CCSD(T)//PBE0-D3(BJ) run on the gas-phase reaction Ti(C5Me5)(OMe)3 + H2 → TiH(OMe)3 + C5Me5H (remark: not checked against measurements) finished: reaction enthalpy at 298 K = 157.6 kJ mol⁻¹
HSE06 on r²SCAN geometries run on amorphous InGaZnO4, O atom (bonded to 2 Ga and 2 Zn; 3.62 Å from the defect) at interstitial H (charge -1; as H on metal; nearest metals Zn at 1.7 Å, In at 2.1 Å, Zn at 2.9 Å, Ga at 3.0 Å and In at 3.2 Å) (remark: such values missed their lab check; a learned potential made the glass; usually not the lowest form at this charge; includes a lasting rearrangement of the glass) finished: NQCC C_Q for ¹⁷O = 2.61 MHz
r²SCAN+rVV10 run on amorphous Ta2O5 with 4.7 OH per nm², reaction C4H9S* + H2O → BuSH + OH* at a full inhibitor layer of butanethiol (bound by BuSH + OH* → C4H9S* + H2O; 3.1 per nm²), 1.27 nm² cell (remark: one patch of a glass that a learned potential made; the slab has a lower form) finished: d(O–Ta) of the new bond in the product = 1.88 Å
HSE06 run on oxygen interstitial in a TiN(001)/amorphous Al2O3/TiN(001) sandwich with 5.2 additional oxygen atoms per nm², 1.7 Å from the outermost electrode layer at interface 1, areal density 8.6×10¹³ cm⁻² (remark: one site in one model; the defect moves or rebonds away from this site; includes another atom's leaving its site; includes a wider rearrangement of the stack; only its sign was checked against measurements) finished: electron Schottky barrier shift (positive if the effective work function rises) = -0.54 eV